Calculations on the reaction CuI* → Cu* + I* on Al/Cu-terminated η2-CuAl(001) (axes b < c < a) with rev-vdW-DF2 (remark: the saddle has no imaginary mode on a rigid slab) yield a Cu-I distance in the transition state (breaking bond) of 4.05 Å, a net Bader charge on the adsorbate in the transition state of -1.41 e and a zero-point correction to the forward barrier of -0.01 eV.